Calculated properties

Q: What does r2SCAN meta-GGA give for a (010)-oriented surface of BiIn3S6 in #11 (7.7-Å-thick slab)?
A: The E_vac − E_VBM is 6.34 eV.